compound, symmetry, case, functional, remark, result
Ca2ZnGa6, C2/m, "neutral Ga interstitial, 36-atom cell", PBEsol, -, density of states within about 0.4 eV of the Fermi energy 0.325 states/eV per atom
orthorhombic OsOCl₂, "Immm, orthorhombic", "F on the O site, 1 in 9", mBEEF, doubtful, density of states within about 0.4 eV of the Fermi energy 0.251 states/eV per atom
orthorhombic Rh₅Sr₂Sb₄, "Fmmm, orthorhombic", "Ge on the Sb site, 1 in 12", r2SCAN, doubtful: a reported test of magnetic order or of stability may not show what is said of it, density of states within about 0.4 eV of the Fermi energy 0.489 states/eV per atom
tetragonal ScY₄Se₄, "I4/m, tetragonal", "Zr on the Y site, 1 in 16", HSE06, -, density of states within about 0.4 eV of the Fermi energy 0.507 states/eV per atom
hexagonal Al₂Zr₆P, "P6̄2m, hexagonal", "neutral Zr self-interstitial, 27-atom cell", HISS+SOC, -, density of states within about 0.4 eV of the Fermi energy 0.521 states/eV per atom
rhombohedral ordered Sc₂CuGa₀.₅Al₀.₅, "R3̄m, rhombohedral", "neutral missing Al atom, 32-atom cell", HSE06, -, density of states within about 0.4 eV of the Fermi energy 0.542 states/eV per atom
hexagonal Al₂Rh, "P6̄2m, hexagonal", "Pd on the Rh site (site 1 of 2), 5.56% Pd", rMS-RPBEl, -, density of states within about 0.4 eV of the Fermi energy 0.297 states/eV per atom
monoclinic ZnRuCa, "C2/m, monoclinic", "Sr on the Ca site, 1 in 12", r2SCAN+SOC, -, density of states within about 0.4 eV of the Fermi energy 0.581 states/eV per atom
anti-CdI2-type Ta₂C, -, "Zn on the Ta site, 1 in 18", HSE06, -, density of states within about 0.4 eV of the Fermi energy 0.207 states/eV per atom
triclinic Zr₅HfN₅, "P1̄, triclinic", "Mo on the Zr site (site 3 of 3), 1 in 15", r2SCAN+SOC, -, density of states within about 0.4 eV of the Fermi energy 0.370 states/eV per atom
tetragonal RhMoNb₁₄, "P4/mmm, tetragonal", -, HSE06, -, density of states within about 0.4 eV of the Fermi energy 0.864 states/eV per atom
trigonal ordered MoVS₁.₅Te₂.₅, "P3m1, trigonal", "neutral missing S atom (site 2 of 3), 36-atom cell", r2SCAN+rVV10, -, density of states within about 0.4 eV of the Fermi energy 0.190 states/eV per atom; spin polarization ratio near the Fermi energy 4.29 %; total spin magnetic moment of the cell 7.877 Bohr magnetons; maximum spin magnetic moment on a single atom 1.713 Bohr magnetons
CuAu-type PtNi, -, "Ag on the Ni site, 25% Ag", r2SCAN+SOC, -, density of states within about 0.4 eV of the Fermi energy 1.038 states/eV per atom; total spin magnetic moment of the cell 3.679 Bohr magnetons; maximum spin magnetic moment on a single atom 0.940 Bohr magnetons; maximum magnitude of the site-projected orbital moment 0.063 Bohr magnetons
tetragonal ScCuSrN, "P4/nmm, tetragonal", -, SOGGA11, -, density of states within about 0.4 eV of the Fermi energy 0.384 states/eV per atom
LaGd5PtMg2, Amm2, -, MS-B86bl, -, density of states within about 0.4 eV of the Fermi energy 1.096 states/eV per atom; spin polarization ratio near the Fermi energy 0.01 %; maximum spin magnetic moment on a single atom 7.244 Bohr magnetons
tetragonal In₅CoSc, "P4/mmm, tetragonal", "neutral missing In atom (11-fold site), 28-atom cell", r2SCAN+rVV10, -, density of states within about 0.4 eV of the Fermi energy 0.446 states/eV per atom
monoclinic GeSiC, "Cm, monoclinic", "B on the C site (site 1 of 2), 1 in 12", rev-vdW-DF2, -, density of states within about 0.4 eV of the Fermi energy 0.101 states/eV per atom
cubic Pd₁₃Te₃, "Fd3̄m, cubic", "Cd on the Pd site (next to 10 Pd and 4 Te), 1 in 26", r2SCAN, -, density of states within about 0.4 eV of the Fermi energy 0.542 states/eV per atom
orthorhombic V₂WNbS₈, "Imm2, orthorhombic", "Cl on the S site (site 2 of 4), 1 in 16", r2SCAN+D3(BJ), -, density of states within about 0.4 eV of the Fermi energy 0.350 states/eV per atom; spin polarization ratio near the Fermi energy -19.19 %; total spin magnetic moment of the cell 2.975 Bohr magnetons; maximum spin magnetic moment on a single atom 0.962 Bohr magnetons
monoclinic Au₂MgSrGe₂, "C2/m, monoclinic", -, PBEsol, doubtful, density of states within about 0.4 eV of the Fermi energy 0.370 states/eV per atom
cubic Cd₃SbBr₃, "Pm3̄m, cubic", -, r2SCAN, -, density of states within about 0.4 eV of the Fermi energy 0.154 states/eV per atom
cubic Al₁₆Pt₇Ti₆, "Fm3̄m, cubic", "In on the Al site (13-fold site), 1 in 16", r2SCAN+SOC, -, density of states within about 0.4 eV of the Fermi energy 0.290 states/eV per atom
tetragonal ZnCoSrP, "P4/nmm, tetragonal", -, PBEsol, -, density of states within about 0.4 eV of the Fermi energy 0.618 states/eV per atom; spin polarization ratio near the Fermi energy 10.82 %; maximum spin magnetic moment on a single atom 0.279 Bohr magnetons
monoclinic Ta₂Zr₄C₅, "C2/m, monoclinic", -, r2SCAN+D3(BJ)-ATM, -, density of states within about 0.4 eV of the Fermi energy 0.273 states/eV per atom
tetragonal Al₄PtRh₃, "P4/mmm, tetragonal", "neutral Rh antisite on the Al site (next to 8 Rh), 32-atom cell", PBEsol, -, density of states within about 0.4 eV of the Fermi energy 0.436 states/eV per atom
infinite-layer SrCuO2, P4/mmm, "Ir substituting for Sr, 1 in 8", HSE06, -, density of states within about 0.4 eV of the Fermi energy 0.125 states/eV per atom
orthorhombic ordered LaGa₀.₅Al₂.₅, "Amm2, orthorhombic", -, r2SCAN, -, density of states within about 0.4 eV of the Fermi energy 0.309 states/eV per atom
tetragonal CoCr₂, "I4/mmm, tetragonal", "Rh on the Co site, 1 in 9", HISS, -, density of states within about 0.4 eV of the Fermi energy 0.406 states/eV per atom
tetragonal ordered Hf₀.₅Ti₀.₅CuGe₂, "P4mm, tetragonal", "W on the Ti site, 1 in 4", r2SCAN, -, density of states within about 0.4 eV of the Fermi energy 0.292 states/eV per atom
Pt3AgCu2Al2, Pmmm, "Pd substituting for Cu, 1 in 8", SOGGA, -, density of states within about 0.4 eV of the Fermi energy 0.232 states/eV per atom
tetragonal RhCaN, "P4/mmm, tetragonal", -, r2SCAN+rVV10, -, density of states within about 0.4 eV of the Fermi energy 0.382 states/eV per atom
Ca2Sc2Sb2P, I4/mmm, "neutral Sc vacancy, 35-atom cell", HSEsol, -, density of states within about 0.4 eV of the Fermi energy 0.314 states/eV per atom